* bare GaAs(110), reaction Ga(CH3)3(g) → Ga(CH3)2* + CH3* (dissociative adsorption; Ga(CH3)2 goes to the As atom and CH3 to the Ga atom) at two bonded surface atoms (bare Ga and bare As), 1.35 nm² cell: r2SCAN+rVV10 new Ga-As bond length in the product 2.43 angstrom, new C-Ga bond length in the product 1.97 angstrom